First-principles data

α-Al2O3(0001), hydroxylated, 15.3 bridging OH groups/nm², reaction O-H* + Ni(iPr-amd)2 → O-Ni(iPr-amd)* + HiPr-amd (first ligand exchange; iPr-amd = N,N'-diisopropylacetamidinato), A = 1.37 nm² per surface cell
functional: r2SCAN+rVV10
d(Ni-O) of the new bond, product: 1.88 Å